Formula & Symmetry & System & Theory & Remark & Result \\
\hline
S$_5$Se$_3$Zn$_8$ & P3m1, #156 & - & r²SCAN & without LO-TO splitting & top optical phonon 337 cm-1 \\
LuMn4Al8 & I4/mmm & at 4 GPa & PBE & - & density of states within about 0.4 eV of the Fermi level 0.631 states/eV per atom \\